Computed values

r2SCAN+rVV10 predicts that Hf0.5Zr0.5O2 in the polar orthorhombic Pca2_1 structure with Al replacing 12.5% and Ce replacing 6.25% of the cations, charge-balanced by vacancies on 3.12% of the O sites (σ = 0, Hf13Zr13Al4Ce2O62 SQS (one configuration), homogeneous P reversal through Pbcm, O anions traversing the metal planes) has an average relative displacement of anions and cations on polarization reversal of 0.883 Å and an average dynamical charge per anion along the switching path of -2.04 e.
r2SCAN + SOC + Boltzmann transport with a constant mean free path gives MoAs2 (C2/m) (relaxed using the r2SCAN functional, b the shortest axis and a the longest) (remark: the same calculation in r2SCAN missed its lab check; a component's sign depends on the scattering that is assumed; so anisotropic that a polycrystal's value can lie far from the mean) a low-field ordinary Hall constant at 295 K, averaged over field directions (positive if hole-like) of -2.18 ×10⁻¹⁰ m³/C.
r2SCAN+rVV10 predicts that a C atom (in C5H7HfO2; bonded to H, 2 C and Hf; one of 5 alike) of the adsorbed product of the step O-Hf(C5H5)(NMe2)(OH)* + H2O → O-Hf(C5H5)(OH)2* + HNMe2 (earlier: HfCp(NMe2)3 binds at O-H and loses NMe2 as HNMe2, then H2O replaces the grafted group's NMe2 with OH, releasing HNMe2) on hydroxylated α-cristobalite SiO2(101) (single silanols, 4.9 OH/nm²) (surface coverage 0.61 nm⁻²) (remark: the product may have lower forms) has a r(C-H) of 1.08 Å, a shortest C-C bond distance of 1.41 Å, a maximum bond distance r_max(C–C) of 1.42 Å, a r(C-Hf) of 2.51 Å and a height h above the top non-H atom of the adsorbate-free slab of 2.9 Å.
PBEsol ΔSCF on r2SCAN geometries gives Sn on the Al site in α-Al2O3 (R-3c) (charge -1, atom: Sn with 6 O at 2.16 to 2.40 Å, part of the defect) (remark: such values missed their lab check, which had only other elements) a Sn 3d BE shift referenced to the tin-on-aluminum defect with charge +1 of -2.88 eV.
rev-vdW-DF2 on r2SCAN+rVV10 geometries predicts that one NH3 molecule on free-standing graphene with a six-atom hole (one ring) (dissociated and chemisorbed) (remark: one such state, which may not be the lowest) has a size of the largest atomic moment that opposes the main one (in its PAW sphere) of 0.50 μB and a size of the largest atomic moment (in its PAW sphere) of 0.51 μB.
ωB97M-V//ωB97X-D3(BJ) gives gaseous SbCl3(NH3) (name: amminetrichloroantimony) a cation relaxation energy (E_relaxed − E_neutral geometry) of -0.68 eV.
RPBE + a Boltzmann size-effect model gives MgIn3 (Pm-3m) (single-crystalline, specularity parameter p = 0, average over crystal orientations) (remark: not checked against measurements; its bulk resistivity comes from a calculation that missed its lab check) a ρ_film (5 nm, 295 K) of 18.7 micro-ohm cm, a ρ_film (10 nm, 295 K) of 14.2 micro-ohm cm, a ρ_film (20 nm, 295 K) of 11.8 micro-ohm cm and a ρ_film (50 nm, 295 K) of 10.3 micro-ohm cm.
DFT-r2SCAN gives an O atom (neighbours Ga at 1.87 Å (which has 4 O), Zn at 1.89 Å (3 O), Zn at 2.06 Å (4 O), Zn at 2.12 Å (4 O); 3.26 Å from the defect) at an O vacancy (charge +2; the missing O was bonded to 2 Ga and 2 Zn; nearest metals Zn at 1.8 Å, Zn at 2.5 Å, Ga at 2.5 Å, Ga at 2.6 Å and Zn at 3.5 Å) in amorphous InGaZnO4 of low density (5.24 g/cm³) (remark: not checked against measurements; a learned potential made the glass; includes a lasting rearrangement of the glass; without the cell's charged background, about 0.2 eV higher per unit of positive charge; with the core hole its sign may differ) a ΔEB(O 1s, initial state) with respect to the pristine-film O average of 0.18 eV and a ΔEB(O 1s, initial state) with respect to the same site in the defect-free cell of 0.69 eV.